Task: estimate the r²SCAN result for a neutral vacant Si site (site 3 of 7) in C1 Ge4 Si7 in Cm, #8 (36-site supercell).
Answer: average outward breathing displacement of the defect's nearest neighbours 0.160 Å and maximum change in position of a host atom 0.638 Å

Task: estimate the PBE result for a neutral Li-on-Bi antisite in LiBiSe2 in R-3m (28-atom cell).
Answer: average outward breathing displacement of the defect's nearest neighbours -0.071 Å and maximum change in position of a host atom 0.243 Å

Task: estimate the PBE result for a neutral Cu vacancy (8-fold site) in CaCu5 in P6/mmm (36-atom cell).
Answer: average outward breathing displacement of the defect's nearest neighbours 0.007 Å and maximum change in position of a host atom 0.053 Å

Q: What does PBEsol give for a neutral vacant Ge site (site 1 of 4) in Ge1 Si1 in P3m1, #156 (32-site supercell)?
A: The average outward breathing displacement of the defect's nearest neighbours is -0.167 Å and the maximum change in position of a host atom is 0.322 Å.

Task: estimate the PBEsol result for a neutral vacant Pb site in Pb1 Sn1 Ta6 in Pm-3, #200 (32-site supercell).
Answer: average outward breathing displacement of the defect's nearest neighbours -0.119 Å and maximum change in position of a host atom 0.133 Å

Task: estimate the r²SCAN result for a neutral vacant C site in C1 Si5 in P-6m2, #187 (36-site supercell).
Answer: average outward breathing displacement of the defect's nearest neighbours -0.230 Å and maximum change in position of a host atom 1.582 Å

Q: What does LDA give for a neutral Mo vacancy in HfMoCN in P3m1 (36-atom cell)?
A: The average outward breathing displacement of the defect's nearest neighbours is 0.187 Å and the maximum change in position of a host atom is 0.671 Å.

Task: estimate the PBEsol result for a neutral vacant P site in Ga3 P2 Sb1 in I-4m2, #119 (30-site supercell).
Answer: average outward breathing displacement of the defect's nearest neighbours -0.357 Å and maximum change in position of a host atom 0.708 Å

Q: What does PBEsol give for a neutral Ag-on-Sb antisite in AgSbTe2 in R-3m (28-atom cell)?
A: The average outward breathing displacement of the defect's nearest neighbours is -0.084 Å and the maximum change in position of a host atom is 0.105 Å.

Task: estimate the PBE+D3(BJ) result for a neutral S vacancy in Hf3SSe5 in P3m1 (63-atom cell).
Answer: average outward breathing displacement of the defect's nearest neighbours 0.354 Å and maximum change in position of a host atom 0.357 Å

Q: What does PBEsol give for a neutral Ge vacancy (site 4 of 5) in GeC in P3m1 (30-atom cell)?
A: The average outward breathing displacement of the defect's nearest neighbours is 0.175 Å and the maximum change in position of a host atom is 0.177 Å.

Task: estimate the PBEsol result for a neutral Si-on-C antisite (site 3 of 6) in C6 Si5 Ti1 in P3m1, #156 (48-site supercell).
Answer: average outward breathing displacement of the defect's nearest neighbours 0.238 Å and maximum change in position of a host atom 1.949 Å